DFT results

compound; system; method; remark; ¹⁷O quadrupolar coupling constant C_Q [MHz]
amorphous InGaZnO4 with a low mass density of 5.24 g cm⁻³; "O atom (bonded to 1 In, 1 Ga and 1 Zn; 2.63 Å from the defect) at an O vacancy holding two H (charge +2; as one H on metal and a hydroxyl; the missing O was bonded to 2 In and 2 Zn; nearest metals In at 2.0 Å, In at 2.2 Å, Zn at 2.2 Å, Zn at 2.3 Å and Ga at 3.4 Å)"; LAK on r2SCAN geometries; "such values missed their lab check; a learned potential made the glass; the sign means little, as η is near 1"; -2.43